ZnSn3O4 (I4mm), +1% uniaxial strain along [001]; PBE+U+D3(BJ)-ATM; hole effective mass mh* harmonically averaged over directions 1.172 m0; ΔE vs. the undeformed cell 0.181 meV atom⁻¹; uniaxial tensile stress (negative in compression) 0.300 GPa
rhombohedral ordered In0.5Al0.5N (R3m), +1.6% [0001] uniaxial strain, lateral dimensions fixed; revTPSS (remark: doubtful: the gap is so narrow that the bands may be inverted); hole effective mass mh* harmonically averaged over directions 0.173 m0
orthorhombic TiHfSrBaO6 (Pmm2); TPSS (remark: doubtful); hole effective mass mh* harmonically averaged over directions 1.233 m0
Ge4SnSiN8 (R3m); r²SCAN; hole effective mass mh* harmonically averaged over directions 0.731 m0
orthorhombic ordered Sn0.25Si0.75O2 (Pmm2), +2% uniaxial strain parallel to [001]; PBE; hole effective mass mh* harmonically averaged over directions 1.381 m0; ΔE vs. the undeformed cell 5.040 meV atom⁻¹; uniaxial tensile stress (negative in compression) 8.745 GPa
trigonal Rb2PtC2 (rubidium platinum carbide) (P-3m1), using the K2PtC2 cell parameters; PBEsol (remark: doubtful); hole effective mass mh* harmonically averaged over directions 0.327 m0
ScInAl2N4 (P4/mmm); LDA (remark: doubtful: the gap is so narrow that the bands may be inverted); hole effective mass mh* harmonically averaged over directions 0.482 m0
ScZnAlC2 (P-4m2); RPBE; hole effective mass mh* harmonically averaged over directions 2.158 m0
tetragonal ordered CsI0.5Br0.5 (P4/mmm); revPBE (remark: doubtful); hole effective mass mh* harmonically averaged over directions 1.363 m0
hexagonal K5NaSe3 (potassium sodium selenide) (P-62m); PBEsol (remark: doubtful); hole effective mass mh* harmonically averaged over directions 1.169 m0
orthorhombic Sb2Te3 (antimony telluride) (Pnma); LDA; hole effective mass mh* harmonically averaged over directions 1.264 m0; vs measured: Sb2Te3 (R-3m): hole mass 0.34 m_e (lower valence band, pocket principal axis m2)
Al4Se3S (P3m1), +3% biaxial strain in the (0001) plane, other dimensions held; r²SCAN; hole effective mass mh* harmonically averaged over directions 0.519 m0
monoclinic SiO2 (silica) (C2/c), -2.25% uniaxial strain parallel to [100]; r²SCAN (remark: doubtful); hole effective mass mh* harmonically averaged over directions 2.680 m0
trigonal MgCd3Zn2S6 (magnesium cadmium zinc sulfide) (P3m1), under biaxial strain of +2% in the (0001) plane; PBEsol; hole effective mass mh* harmonically averaged over directions 0.387 m0
CoGa2O4 (Fd-3m), on the lattice of MnGa2O4; PBEsol; hole effective mass mh* harmonically averaged over directions 3.269 m0
tetragonal ZrHfGe2O8 (I-4), under biaxial strain of +1.6% in the (001) plane; PBE (remark: doubtful); hole effective mass mh* harmonically averaged over directions 5.429 m0
monoclinic ordered CdS0.375Se0.625 (C2/m); mBJ (remark: doubtful); hole effective mass mh* harmonically averaged over directions 0.436 m0
orthorhombic YAl2N3 (yttrium aluminum nitride) (Cmc21); PBEsol; hole effective mass mh* harmonically averaged over directions 1.280 m0
3C-silicon carbide; LDA; hole effective mass mh* harmonically averaged over directions 0.487 m0; vs measured: hole mass 0.45 m_e (3C)
monoclinic Ge2SnN4 (Cc); PBE (remark: doubtful); hole effective mass mh* harmonically averaged over directions 1.516 m0
monoclinic ordered Sn0.75Ge0.25O2 (P2), +1% uniaxial strain parallel to [010]; PBEsol (remark: doubtful); hole effective mass mh* harmonically averaged over directions 2.575 m0
W2Se3Te (P3m1), +2% biaxial strain in the (0001) plane; PBE+D3(BJ); hole effective mass mh* harmonically averaged over directions 0.819 m0; ΔE vs. the undeformed cell 10.52 meV atom⁻¹; average of the two in-plane principal stresses (tension taken as positive) 3.959 GPa
trigonal MoSeS (molybdenum sulfide selenide) (P-3m1); LDA; hole effective mass mh* harmonically averaged over directions 0.813 m0
monoclinic Al6P2As3Sb (Cm), using the Ga6P2As3Sb cell parameters; PBEsol (remark: doubtful); hole effective mass mh* harmonically averaged over directions 0.279 m0
Sr2HfSnO6 (P4/mmm); rVV10 (remark: doubtful); hole effective mass mh* harmonically averaged over directions 1.394 m0
hexagonal boron nitride, -2.4% uniaxial strain parallel to [1-100]; revPBE (remark: doubtful); hole effective mass mh* harmonically averaged over directions 1.199 m0
rhombohedral TiSi4C5 (R3m); r²SCAN; hole effective mass mh* harmonically averaged over directions 0.692 m0
beta-gallium nitride; PBE; hole effective mass mh* harmonically averaged over directions 0.332 m0; vs measured: GaN (P63mc): hole mass 0.6 m_e (density-of-states)
MoWTe4 (P-6m2); rVV10 (remark: doubtful); hole effective mass mh* harmonically averaged over directions 1.380 m0
zinc-blende InP (F-43m), +0.75% uniaxial strain along [110]; r²SCAN; hole effective mass mh* harmonically averaged over directions 0.164 m0; ΔE vs. the undeformed cell 0.404 meV atom⁻¹; uniaxial tensile stress (negative in compression) 0.686 GPa; vs measured: unstrained InP (F-43m): hole mass 0.6 m_e (300 K)
orthorhombic Pb2ScSbO6 (Imm2), under biaxial strain of -2.4% in the (100) plane; LDA; hole effective mass mh* harmonically averaged over directions 0.571 m0; ΔE vs. the undeformed cell 12.57 meV atom⁻¹; average of the two in-plane principal stresses (tension taken as positive) -6.656 GPa
tetragonal Tl2CsScF6 (thallium cesium scandium fluoride) (I4/m), at 8 GPa; PBEsol (remark: doubtful); hole effective mass mh* harmonically averaged over directions 1.840 m0